Compound & Symmetry & Functional & avg. distance from Sn to its 4 NNs [angstrom] & avg. distance from Ge to its 4 NNs [angstrom] \\
\hline
SnGeS4 & Pc & DFT-r2SCAN & 2.420 & 2.222 \\